third transition state in the aqueous cleavage of the Si-N bond of SiF2-NH in the ring SiF2NH(SiH2NH) (a cluster model of silicon nitride) by HF2⁻, 3 further explicit waters, etchant at 1 mol/L, associative path; at this point: Si-N breaks / ωB97M-V/SMD//B3LYP-D4 / WBI of the Si–N bond to the leaving group: 0.17 / intrinsic atomic orbital (IAO) charge on the Si center: 2.01 e / q_IAO(leaving N): -1.02 e